Calculations on O-deficient site (V_O) with 2 F added, close to the monoclinic HfO2(001)/a-SiO2 interface (0.6 Å into the amorphous SiO2 from interface 1) with r2SCAN meta-GGA (remark: one site in one model; not checked against measurements) yield a binding energy (positive if bound) relative to 2 free F atoms (Fermi level at mid-gap of monoclinic HfO2) of 9.42 eV and a binding energy (positive if bound) relative to 2 free F atoms (Fermi level at the CBM of monoclinic HfO2) of 11.63 eV.